{"compound": "orthorhombic Sc6Ni2In", "space_group": "Immm", "system": "temperature: 300", "method": "Boltzmann equation in PET-MAD, on a structure that the potential relaxed and DFT didn't", "mean width of the phonons, as a share of their frequency, at 300 K by the Boltzmann equation in a learned potential [%]": 2.11, "share of the lattice thermal conductivity that is tunnelling between modes at 300 K by the Boltzmann equation in a learned potential [%]": 15.14, "share of the heat-carrying phonons' scattering that is by four-phonon collisions at 300 K by the Boltzmann equation in a learned potential [%]": 9.4, "free path beyond which half of the heat is carried at 300 K by the Boltzmann equation in a learned potential [nm]": 17.7}